First-principles data

InGaZnO4 in the amorphous phase, In atom (bonded to 6 O at 2.12 to 2.29 Å), defect-free, quenched sample 4 by HSE06 on r²SCAN geometries (remark: such values missed their lab check, which had only other elements; a learned potential made the glass) → quadrupole coupling C_Q of ¹¹⁵In 135 MHz